According to PET-OMat-S (machine-learned potential), NiPt₂RuSi₂ (space group R-3m, rhombohedral) (remark: without LO-TO splitting) has a highest optical phonon frequency at Γ of 348 1/cm.
According to SevenNet-0 (machine-learned potential), BeHg₂STe₂ (space group Imm2, orthorhombic) (remark: doubtful: it relaxed to a cell whose proportions differ from the given one's by over 8%; without LO-TO splitting) has a highest optical phonon frequency at Γ of 444 1/cm.